DFT results

We ran DFT-LDA on orthorhombic GeS in Pnma (+2% uniaxial strain along [010], other dimensions held) and found that its computed bandgap is 1.15 eV. In the lab, unstrained GeS (Pnma) shows a band gap of 1.6 eV.